Calculated properties

RbLaTi2O6 in Pm-3m, (310) surface; r²SCAN+rVV10; surface energy per unit area: 1.35 J/m²
(011)-oriented orthorhombic VCr₂BO₆ surface in Pnma, No. 62; DFT (r2SCAN); surface energy per unit area: 1.79 J/m²
(201̄)-oriented monoclinic Pt₆B surface in C2/c, No. 15; DFT (r2SCAN) (remark: perhaps lowered by a distortion); surface energy per unit area: 1.67 J/m²
(101̄0)-oriented hexagonal Rh₅Ge₃ surface in P6₃/mcm, No. 193; DFT (r2SCAN); surface energy per unit area: 1.53 J/m²
aragonite CaCO3 in Pnma, (102) surface; DFT (r2SCAN); surface energy per unit area: 0.56 J/m²; vs experimental value: CaCO3 (R-3c): surface energy = 0.23 J/m² (single crystal, 298 K)
(001)-oriented orthorhombic Ag₂Tb₅Sb surface in Fmmm, No. 69; r²SCAN+rVV10; surface energy per unit area: 1.12 J/m²
(103)-oriented tetragonal SnIn₂CdAs₄ surface in I4̄2m, No. 121; r²SCAN+rVV10; surface energy per unit area: 0.74 J/m²
(100)-oriented orthorhombic BaNaB₆Se surface in C222₁, No. 20; DFT (r2SCAN) (remark: may be polar); surface energy per unit area: 0.65 J/m²
(100)-oriented sulvanite-type TaCu₃Te₄ surface; DFT (r2SCAN) (remark: may be polar); surface energy per unit area: 0.53 J/m²
(213̄1)-oriented rhombohedral Os₃ReTa₃Lu surface in R3̄m, No. 166; DFT (r2SCAN); surface energy per unit area: 2.83 J/m²
(010)-oriented monoclinic GaCdCuS₃ surface in Cm, No. 8; DFT (r2SCAN); surface energy per unit area: 0.44 J/m²
Nb3Co3CuInSn2 in Imm2, (100) surface, no spin; DFT (r2SCAN); surface energy per unit area: 2.04 J/m²
(100)-oriented cubic ordered Hf₀.₅Zr₀.₅Ni₃ surface in Fm3̄m, No. 225, spin-paired calculation; DFT (PBEsol); surface energy per unit area: 2.40 J/m²
(001)-oriented tetragonal In₃CuP₂S₂ surface in P4̄m2, No. 115; DFT (r2SCAN) (remark: may be polar); surface energy per unit area: 0.93 J/m²
(103)-oriented tetragonal In₂CdGeN₄ surface in I4̄2m, No. 121; DFT (r2SCAN); surface energy per unit area: 1.56 J/m²
(113)-oriented tetragonal AlIr₄Fe₂Mg surface in P4/mmm, No. 123; DFT (r2SCAN); surface energy per unit area: 2.59 J/m²
(101)-oriented tetragonal Sn₄Au₄Hf₃ surface in I4̄2m, No. 121; DFT (r2SCAN); surface energy per unit area: 1.33 J/m²
(001)-oriented orthorhombic CuSmSrS₃ surface in Pnma, No. 62; DFT (r2SCAN); surface energy per unit area: 0.72 J/m²
Sb2SeBr4 in P1, (10-2) surface; r²SCAN+rVV10; surface energy per unit area: 0.18 J/m²
(110)-oriented orthorhombic B₅AsP₄ surface in C222₁, No. 20; r²SCAN+rVV10 (remark: may be polar); surface energy per unit area: 2.28 J/m²
In3AsSe3 in Cm, (310) surface; r²SCAN+rVV10; surface energy per unit area: 0.58 J/m²
(100)-oriented tetragonal SnCaTe₂ surface in I4₁/amd, No. 141; r²SCAN+rVV10; surface energy per unit area: 0.35 J/m²
(100)-oriented triclinic IrAl₅Ga₂O₁₂ surface in P1̄, No. 2; DFT (r2SCAN); surface energy per unit area: 0.86 J/m²
(010)-oriented monoclinic SnBa₂S₄ surface in P2₁/c, No. 14; r²SCAN+rVV10; surface energy per unit area: 0.45 J/m²